Calculations on MoOCl$_{4}$* → MoCl$_{4}$* + O* on Mo(110) already carrying 14.3 × 10¹⁴ Al adatoms/cm² (1.12 nm² surface supercell) with RPBE//rev-vdW-DF2 (remark: the saddle has no imaginary mode on a rigid slab) yield an energy of the activated complex relative to the reactant in the gas phase of -2.05 eV and an E$_{TS}$(covered) − E$_{TS}$(clean), both relative to the gas phase of 1.71 eV.
Calculations on substitutional Bi in cubic diamond (C) (electrically neutral, paramagnetic with 1 unpaired e⁻) with PBEsol (partly with r2SCAN force constants) + T-matrix and Boltzmann transport (remark: the same calculation in r2SCAN missed its lab check; leaves out scattering by the defect's spin or reorientation; from a small supercell, whose images affect the defect strongly) yield a lattice heat conductivity for 1 × 10¹⁷ defects per cubic centimetre at room temperature of 2280 W/(m·K), a lattice thermal conductivity at room temperature for a defect concentration of 1 × 10¹⁸ cm⁻³ of 2090 W/(m·K), a lattice heat conductivity for 1 × 10¹⁹ defects per cubic centimeter at room temperature of 1350 W/(m·K) and a k$_{ph}$ (300 K, defect conc. 1e20 cm⁻³) of 374 W/(m·K).
With r2SCAN+rVV10, we obtain for the reaction O-H* + O-SiHMe(OEt)* → (O)2SiHMe* + EtOH (later ligand exchange; following O-H* + SiHMe(OEt)2 → O-SiHMe(OEt)* + EtOH; the grafted Si is bonded to one O of the surface) on non-crystalline SiO$_{2}$ bearing 4.1 surface OH groups per nm² (1.45 nm² surface cell) (remark: one patch of a glass that a learned potential made; the reference surface relaxed to a lower form) a length of the newly formed Si–O bond in the product of 1.67 Å and a length of the newly formed H–O bond in the product of 0.97 Å.
With r2SCAN+rVV10//rev-vdW-DF2, we obtain for the surface reaction SiH$_{3}$CH$_{3}$(a) → CH$_{3}$(a) + SiH$_{3}$(a) on Si-terminated Mo$_{3}$Si(110) with F preadsorbed at 17.7 atoms nm⁻² (1.35 nm² surface supercell) (remark: the same calculation in rev-vdW-DF2 missed its lab check on clean surfaces' barriers; the surface itself rearranges; the layer rearranges into a higher form than its reference, and a lower one may exist; only an estimate, as no saddle converged; it binds differently on the clean surface) an E$_{TS}$(covered) − E$_{TS}$(clean), both relative to the gas phase of 5.13 eV.
Calculations on Ni on Al's site in PtAl2 in Fm-3m (rich limits set by the pure elements or spontaneous vacancies, ignoring other compounds) with r2SCAN (remark: not checked against measurements) yield a solution energy of Ni under Pt-rich conditions, relative to bulk Ni of 0.07 eV and a solution energy of Ni under Al-rich conditions, relative to bulk Ni of 1.52 eV.
With BEEF-vdW on rev-vdW-DF2 geometries, we obtain for an ordered monolayer of the phosphonic acid C8H19O3P (R-PO(OH)2 → RPO3H* + H*, R = octyl, H* on a surface anion) on bare tetragonal SrTiO3(001), SrO-ended (4.95 molecules per nm², 3 per cell) (remark: this kind of calculation missed its lab check; such changes were mostly too negative) a change in work function after coating, taken as the vacuum-level step with band bending neglected of 1.88 eV.
With DD-r2SCAN, we obtain for a N–S defect pair (N$_{\mathrm{O}}$–S$_{\mathrm{O}}$) in beta-Ga$_{2}$O$_{3}$ (lowest-energy configuration for each charge state) (remark: its two charges lie on unlike sites or axes; not checked against measurements) a (+1/-1) level relative to the valence band maximum of 3.65 eV, a d(E$_{T}$ − E$_{V}$)/dp, +1/-1 level of 5 meV/GPa and a pressure coefficient of the energy separation from the (+1/-1) level up to the CBM of 39 meV/GPa.
With r2SCAN, we obtain for a-Sn-Zn-O (Sn:Zn = 1:1) containing an H_i defect (mean over sites, E$_{F}$ = E$_{c}$, versus ½H$_{2}$) (remark: a learned potential made the glass; not checked against measurements; some of its traps are shallow in r2SCAN, and may ionise in a larger cell) an E$_{f}$ (q = -1) of 0.58 eV.
Calculations on a Si vacancy near the interface of SiO2 on Si0.75Ge0.25(110) strained to Si (8.7 Å into the Si0.75Ge0.25 from interface 1, at a site bonded to 4 Si) with TASK (remark: one site in one model; shallow levels aren't counted; a nearby site is lower; a lower state of another sort isn't counted) yield a thermodynamically stable charge state for E$_{F}$ at the Si$_{0.75}$Ge$_{0.25}$ valence band maximum of 0.00 e and a q (E$_{F}$ at Si$_{0.75}$Ge$_{0.25}$ CBM) of -2 e.
Calculations on an O atom (bonded to 1 Ga and 3 Zn; 3.86 Å from the defect) at an O vacancy (charge +2; the missing O was bonded to 4 Zn; nearest metals Zn at 2.2 Å, Zn at 2.6 Å, Zn at 2.8 Å, Ga at 3.1 Å and Zn at 3.3 Å) in amorphous Ga-Zn-O with Ga:Zn = 1:2 with LAK on r2SCAN geometries (remark: such values missed their lab check; a learned potential made the glass; includes a lasting rearrangement of the glass) yield a C_Q(¹⁷O) of 2.14 MHz.
With optB88-vdW on rev-vdW-DF2 geometries, we obtain for an ordered monolayer of the carboxylic acid C9H18O2 (R-COOH → RCOO* + ½ H2, R = octyl) on Rh(111) (clean surface) (Γ = 4.6 molecules nm⁻², 2/cell) (remark: not checked against measurements) an average reaction energy per adsorbate (uncoated surface and gas as reference, negative = favourable) of -1.81 eV.
With transition-state theory on RPBE with PBEsol's prefactor, we obtain for a single S adatom on Pd(111) (remark: the same calculation in r2SCAN+rVV10 missed its lab check on barriers; the slab's magnetism may be an artefact) a per-path rate constant for hopping in the lowest-barrier direction at 25 °C of 6.4e+06 s⁻¹, a per-path rate constant for hopping in the lowest-barrier direction at 100 °C of 1e+08 s⁻¹, a per-path rate constant for hopping in the lowest-barrier direction at 250 °C of 2.4e+09 s⁻¹ and a per-path rate constant for hopping in the lowest-barrier direction at 400 °C of 1.4e+10 s⁻¹.
Calculations on one H2O molecule in Hf$_{2}$Si$_{2}$O$_{5}$N$_{2}$ glass (at one supercell's bottleneck, with a closest H–O contact of 1.40 Å and its centre 1.69 Å from the nearest atom of the empty host) with transition-state theory on r2SCAN+rVV10 (remark: not checked against measurements; a learned potential made the glass; bonds of the glass change; may hold only below about 10^-5 Pa; for the intact gas, which may also react with the glass; the gas reacts beyond the saddle; a lower path may be missing; uncertain by an order of magnitude or more; a real film may be far more permeable) yield a log10 permeability coefficient (mol m⁻¹ s⁻¹ Pa⁻¹) for that cell at 25 °C, dilute gas of -63.6.
Calculations on the aqueous reaction Zr(OH)$_{3}$-OSi(OH)$_{3}$ + F⁻ (Zr–O cleavage, Zr silicate cluster model) (with 3 extra explicit water molecules and 1 M etchant, route where the new group first attaches to the metal) with ωB97M-V/SMD//B3LYP-D4 (remark: this method missed its lab check; includes the metal's uptake of water; the metal may hold too few waters; forms with a further bridge, which can be much lower, were left out) yield a G(TS1) − G(separated reactants) for Zr-F formation and Zr-O cleavage at 25 °C of -9.5 kJ/mol.
Calculations on the reaction InCl(g) → InCl* (adsorption of a growth species) on clean InAs(111)B-2×2 (1.92 nm² cell) with RPBE//r2SCAN+rVV10 (remark: not checked against measurements) yield a reaction energy for adsorption (negative if exothermic) of 0.07 eV.
With r2SCAN ΔSCF, we obtain for a Ga atom (with a share of the trapped electrons; neighbours O at 1.91, 1.98 and 2.02 Å; nearest metal Ga at 2.65 Å; 1.55 Å from the defect) at an O vacancy holding one H (charge -1; as H on metal; the missing O was bonded to 2 Ga and 1 Zn; nearest metals Ga at 1.5 Å, Ga at 1.5 Å, Zn at 2.1 Å, Zn at 3.5 Å and Zn at 3.6 Å) in amorphous In-Ga-Zn-O (In:Ga:Zn = 1:4:1) (remark: not checked against measurements; a learned potential made the glass; metals trap two of the electrons, and in HSE06 such forms are almost never as stable as charge +1; without the cell's charged background, about 0.2 eV higher per unit of positive charge) a Ga 2p core-level binding energy shift relative to the Ga average in the defect-free film of -0.54 eV.
With HSE06 on r2SCAN geometries, we obtain for an O atom (bonded to 1 In and 2 Ga; 3.84 Å from the defect) (the higher in coupling of 2 such) at an O vacancy with one H 2.4 Å away (charge -1; as H on metal; the missing O was bonded to 1 In and 2 Ga; the metals nearest to the vacant site are Ga at 1.3 Å, In at 1.9 Å, Ga at 2.2 Å, Ga at 3.6 Å and In at 3.6 Å) in amorphous In-Ga-O with In:Ga = 1:1 (remark: such values missed their lab check; a learned potential made the glass; metals trap two of the electrons, and in HSE06 such forms are almost never as stable as charge +1) a C_Q(¹⁷O) of 5.70 MHz.
Calculations on a substitutional Ni impurity at the B site in zincblende BN (total magnetic moment 2 μB for q = +1 and 3 μB for q = 0) with r2SCAN (remark: such values missed their lab check) yield a free-to-bound emission linewidth at 0 K (electron capture in charge state +1) of 0.47 eV.
With PBEsol (partly with r2SCAN force constants) + T-matrix, we obtain for a substitutional Mn impurity at the Zn site in zincite (ZnO) (net charge: +1, number of unpaired electrons: 4) (remark: not checked against measurements; the defect's scattering is probably a little low; a charged defect's resonance can depend on the cell's size; leaves out scattering by the defect's spin or reorientation; from a small supercell, whose images affect the defect strongly; sensitive to a small gap between the defect's levels) a frequency of the lowest phonon-scattering resonance, sharp or broad, determined from scattering phase shifts of 2.1 THz.
Calculations on the transition state for the gas-phase ligand-exchange reaction W(CH$_{3}$)$_{6}$ + AlH$_{3}$ → WH(CH$_{3}$)$_{5}$ + AlH$_{2}$(CH$_{3}$) (elementary reaction 1 of 2 in the spin-singlet route) with ωB97X-V yield an imaginary frequency magnitude of 70 1/cm and a net Hirshfeld charge on the first reactant moiety of 0.11 e.
With r2SCAN-D4//ωB97X-D3(BJ), we obtain for the reactant complex of the gas-phase oxidative addition Pt(acac)2 + N2H4 → Pt(acac)2(NH2)2 (singlet; acac: acetylacetonate) (remark: not checked against measurements) a relative enthalpy ΔH at 298 K (isolated reactants taken as zero) of -24.3 kJ/mol.
With r2SCAN with HSE06 band edges, we obtain for W at an interstitial site in C-type Dy$_{2}$O$_{3}$ (best-case growth conditions for incorporation, μ_W = 0 eV with the elemental standard state as zero) (remark: a lower state may be missing; the guest's 4f shell is frozen; not checked against measurements) a defect formation energy at the valence band maximum (q = +2) of -1.09 eV.
Calculations on gaseous P(NHMe)3 (name: tris(methylamino)phosphine) with binary-encounter-Bethe (BEB) theory on Hartree-Fock orbitals with an ωB97M-V threshold (remark: not checked against measurements) yield an E(σ$_{max}$) for electron-impact ionization of 75 eV.
With HISS, we obtain for a-In-Si-O (In:Si = 5:1) containing an H_i defect (model 2 (155 atoms/cell), Fermi level at E$_{C}$, reservoir ½H$_{2}$) (remark: a learned potential made the glass; not checked against measurements; includes a lasting rearrangement of the glass) a formation energy at the energetically preferred site for a hydroxyl beside a pair of trapped electrons, net charge -1 of -0.67 eV.